DFT results

Calculations on the (10-10) surface of MgYPd4Sn2 [R-3m] (4.0 Å film) with r2SCAN+SOC yield a work function Φ of 3.51 eV.